First-principles data

| Crystal | System | Theory | Overall electronic energy barrier (w/o ZPVE) [eV] |
|---|---|---|---|
| outward diffusion of C at the Rh(110) surface | 1.6 C atoms/nm², from its most stable site up to 2.15 Å deep to that on the surface | BEEF-vdW on rescaled rev-vdW-DF2 geometries | 0.28 |